Computed values

r2SCAN+rVV10 predicts that a surface Co atom (bonded to 7 Si, and to Mo of the adsorbate; 0.7 Å below the adsorbate-free surface's top heavy atom) beside intact adsorbed MoCl5 on pristine CoSi2(111) terminated by a complete Si–Co–Si triple layer (adsorption density 0.91 nm⁻²) (remark: at best metastable, as a reacted form is lower) has a shortest bond length Co-Si of 2.16 Å, a longest bond length Co-Si of 2.33 Å and a bond length Co-Mo (to the adsorbate) of 2.83 Å.